Computed values

Within GFN1-xTB (tight binding), CoIrNi$_{2}$Si$_{8}$ (R$\bar{3}$m) is found to have a compression modulus of 120 GPa.